DFT results

We ran r2SCAN meta-GGA on GaNaH8 (C2221) and found that its mass per unit volume is 1.18 g/cc and its cohesive energy is 2.33 eV per atom.